At the r2SCAN+U level, Sr6Co5O15 (C2) (at 600 K) shows a median vg (heat carriers, highest-κ direction) of 2.7 km/s and a κ-weighted median phonon lifetime for transport along the most conductive direction of 0.40 ps.

According to r2SCAN+U and HSE06, AgCuFe2O4 (P-6m2) has a maximum e33 over all directions of 0.00 C/m², a largest longitudinal piezoelectric modulus d of 0.0 pC/N, a largest shear piezoelectric strain coefficient of 0.0 pC/N, a magnitude of the hydrostatic piezoelectric coefficient dh of 0.0 pC/N, a maximum longitudinal piezoelectric voltage coefficient of 0.1 mV m/N and a largest electromechanical coupling k_t² of 0.0 %.

According to r²SCAN, rhombohedral Ba₂AlRuO₆ (R3̄m, #166) (at 300 K) has a lattice component of thermal conductivity (κl) of 5.1 W/(m K), a κL (isotopically pure) of 5.1 W/(m K), a polycrystalline lattice thermal conductivity (100 nm grain size) of 3.7 W/(m K), a thermal diffusivity α (lattice only) of 2.0 mm²/s, a CV/V of 2.50 MJ/(m³ K) and an anharmonic phonon linewidth as a percentage of phonon frequency (weighted by heat capacity) of 1.7.

At the r2SCAN+U and HSE06 level, triclinic Mn₂FeGaO₆ (P1, #1) (remark: signs depend on the cell's orientation) shows a piezoelectric modulus d11 of 0.3 pC/N, a piezoelectric modulus d12 of -0.5 pC/N, a piezoelectric modulus d13 of 0.2 pC/N, a piezoelectric modulus d14 of 0.0 pC/N, a piezoelectric modulus d15 of -9.6 pC/N and a piezoelectric modulus d16 of 6.2 pC/N.

At the r2SCAN + spin-orbit coupling level, n-type conduction in cubic TiRhAs (F4̄3m, #216) (remark: The undoped crystal's own electrons and holes change the coefficient by 10 μV/K or more up to 10¹⁸ per cm³ at 900 K, and the second set's often at heavier doping and lower temperature too. Those values hang on the gap, and on giving electrons and holes the same relaxation time. r2SCAN usually makes a gap too narrow. HSE06 gives these bands a gap of 1.59 eV) shows a maximum PF/τ at 300 K with a Seebeck coefficient of at least 100 μV/K in magnitude of 11 ×10¹⁰ W/(m K² s).

At the r2SCAN+U+rVV10 level, CoBr2·2H2O (C2/m) shows a net magnetization of 0.00 Bohr magnetons per atom.

According to r²SCAN, rhombohedral La₆UO₁₂ (R3̄, #148) (at 300 K) has a heat-carrier mean free path (median) of 46 nm, a median group velocity of heat-carrying phonons of 2.7 km/s and a thermal-conductivity-weighted median phonon lifetime of 16 ps.

According to r²SCAN, hexagonal Ca₂NI (P6₃/mmc, #194) (at 600 K) has a lattice component of thermal conductivity (κl) of 2.0 W/(m K), a κL (isotopically pure) of 2.0 W/(m K), a polycrystalline lattice thermal conductivity (100 nm grain size) of 1.7 W/(m K), a thermal diffusivity α (lattice only) of 1.1 mm²/s, a CV/V of 1.78 MJ/(m³ K) and an anharmonic phonon linewidth as a percentage of phonon frequency (weighted by heat capacity) of 7.8.

At the HSE06 + spin-orbit coupling level, holes in La3Ga3Al2SnO14 (P321) shows a Seebeck coefficient at 300 K and a carrier concentration of 1e+18 cm⁻³ of 716 μV/K, a Seebeck coefficient at 300 K and a carrier concentration of 1e+19 cm⁻³ of 518 μV/K, a Seebeck coefficient at 300 K and a carrier concentration of 1e+20 cm⁻³ of 322 μV/K and a Seebeck coefficient at 300 K and a carrier concentration of 1e+21 cm⁻³ of 143 μV/K.

According to r²SCAN, WC-type zirconium monotelluride has a main Raman peak position of 203 cm⁻¹.

At the r²SCAN level, orthorhombic AgScZrS₄ (Imma, #74) shows a shortest Ag–S distance of 2.49 Å, a shortest Zr–S distance of 2.56 Å and a shortest Sc–S distance of 2.58 Å.

At the r²SCAN level, orthorhombic Cu₄O(PO₄)₂ (Pnma, #62) (at 300 K) shows a heat-carrier mean free path (median) of 14 nm, a median group velocity of heat-carrying phonons of 2.5 km/s and a thermal-conductivity-weighted median phonon lifetime of 5.2 ps.

At the r2SCAN+U level, triclinic MgVO₃ (P1̄, #2) shows a shortest V–O distance of 1.78 Å and a shortest Mg–O distance of 2.02 Å.

According to r²SCAN, tetragonal SrAg₂P₄O₁₂ (P4/nbm, #125) has an εs of 7.2.

At the r²SCAN level, AcHS (P63/mmc) (at 300 K) shows a cubic anharmonic force as a percentage of the harmonic force at classical thermal displacements of 16, a percentage of the inverse lifetime of heat-carrying phonons due to four-phonon collisions of 7 and a coherences' conductivity κC as a percentage of total lattice thermal conductivity of 1.

At the r2SCAN + spin-orbit coupling level, n-type conduction in tetragonal MgAl₂GeN₄ (I4̄2m, #121) shows a maximum PF/τ at 300 K with a Seebeck coefficient of at least 100 μV/K in magnitude of 6.0 ×10¹⁰ W/(m K² s).

At the HSE06 + spin-orbit coupling level, n-type conduction in orthorhombic rubidium cadmium bromide (Pnma, #62) shows a Seebeck coefficient at 900 K and a carrier concentration of 1e+18 cm⁻³ of -496 μV/K, a Seebeck coefficient at 900 K and a carrier concentration of 1e+19 cm⁻³ of -300 μV/K and a Seebeck coefficient at 900 K and a carrier concentration of 1e+20 cm⁻³ of -126 μV/K.

At the HSE06 + spin-orbit coupling level, holes in RbAlF4 (P4/mmm) shows a Seebeck coefficient at 900 K and a carrier concentration of 1e+18 cm⁻³ of 901 μV/K, a Seebeck coefficient at 900 K and a carrier concentration of 1e+19 cm⁻³ of 702 μV/K, a Seebeck coefficient at 900 K and a carrier concentration of 1e+20 cm⁻³ of 504 μV/K and a Seebeck coefficient at 900 K and a carrier concentration of 1e+21 cm⁻³ of 306 μV/K.

At the r²SCAN level, triclinic lithium tantalate (P1̄, #2) (at 300 K) shows a v_median of heat carriers along the axis of smallest κ of 2.1 km/s and a median lifetime of heat-carrying phonons along the direction of lowest thermal conductivity of 9.5 ps.

According to r²SCAN, tetragonal germanium dioxide (I4̄m2, #119) (remark: signs depend on the cell's orientation) has a bare electronic contribution to r13 of 1.16 pm/V and a bare electronic contribution to r51 of 1.17 pm/V.

According to r²SCAN, rhombohedral Ba₃CaPdO₆ (R3̄c, #167) (at 300 K) has a grain-interior phonon thermal conductivity parallel to a at 100 nm grain size of 2.8 W/(m K), a phonon thermal conductivity in the b direction inside one 100 nm grain of 2.8 W/(m K) and a c-axis lattice thermal conductivity of a single 100 nm grain of 5.1 W/(m K).

At the r2SCAN and r2SCAN+rVV10 level, monoclinic Ba₂SnSe₂S₂ (P2₁/m, #11) shows a maximum polar-mode LO frequency ωLO of 377 cm⁻¹.

According to r²SCAN, tetragonal CaYbH₂Cl₂ (P4mm, #99) (at 600 K) has a frequency ω at which the normalized cumulative κL reaches 50% of 55 cm⁻¹ and a frequency ω at which the normalized cumulative κL reaches 90% of 188 cm⁻¹.

At the r2SCAN + spin-orbit coupling level, n-type conduction in monoclinic alumina (C2/m, #12) shows a Seebeck coefficient at 600 K and a carrier concentration of 1e+18 cm⁻³ of -475 μV/K, a Seebeck coefficient at 600 K and a carrier concentration of 1e+19 cm⁻³ of -280 μV/K and a Seebeck coefficient at 600 K and a carrier concentration of 1e+20 cm⁻³ of -111 μV/K.